Simulation summary

NdN [Fm-3m, No. 225], p-type transport / r2SCAN+SOC (remark: The undoped crystal's own electrons and holes change the coefficient by 10 μV/K or more up to 10¹⁹ per cm³ at 300 K, up to 10²⁰ at 600 K and up to 10²⁰ at 900 K, and the second set's often at heavier doping and lower temperature too. Those values, of which some even have their sign reversed, hang on the gap, and on giving electrons and holes the same relaxation time. r2SCAN usually makes a gap too narrow. In the DFT code and without spin-orbit coupling, HSE06 gives these bands a gap of 0.58 eV) / thermopower at 300 K for a doping level of 1e+18 cm⁻³ -37 uV/K / thermopower at 300 K for a doping level of 1e+19 cm⁻³ 257 uV/K / thermopower at 300 K for a doping level of 1e+20 cm⁻³ 162 uV/K / thermopower at 300 K for a doping level of 1e+21 cm⁻³ 72 uV/K
Cu2CdGeTe3S [Cm], holes / r2SCAN+SOC (remark: The undoped crystal's own electrons and holes change the coefficient by 10 μV/K or more up to 10¹⁸ per cm³ at 300 K, up to 10¹⁹ at 600 K and up to 10²⁰ at 900 K, and the second set's often at heavier doping and lower temperature too. Those values, of which some even have their sign reversed, hang on the gap, and on giving electrons and holes the same relaxation time. r2SCAN usually makes a gap too narrow. HSE06 gives these bands a gap of 0.66 eV) / thermopower at 300 K for a doping level of 1e+18 cm⁻³ 295 uV/K / thermopower at 300 K for a doping level of 1e+19 cm⁻³ 206 uV/K / thermopower at 300 K for a doping level of 1e+20 cm⁻³ 93 uV/K / thermopower at 300 K for a doping level of 1e+21 cm⁻³ 46 uV/K